First-principles data

r2SCAN meta-GGA predicts that cubic Laves phase LuCo2 (elements: metals) has a minimum site-exchange energy of two unlike atoms of 2.35 eV. r2SCAN meta-GGA predicts that CoGe in No. 62 (elements: metals) (remark: another defect is cheaper) has a minimum site-exchange energy of two unlike atoms of 3.29 eV.